crystal, symmetry, functional, remark, ΔE_mix vs. C2/m ScOI and C2/m ScOBr [meV per atom]
Br3IO4Sc4, Cm, MACE-MPA-0+D3(BJ) (machine-learned potential), doubtful: the cell and its end members may not have kept one structure, 7.381
BrI3O4Sc4, Cm, MACE-MPA-0+D3(BJ) (machine-learned potential), doubtful: the cell and its end members may not have kept one structure, -7.702